crystal  case  functional  density of states within about 0.2 eV of the Fermi level [states/eV per atom]
rock-salt ZrC(001)  film 14.0 angstroms in thickness  GGA-PBE  0.132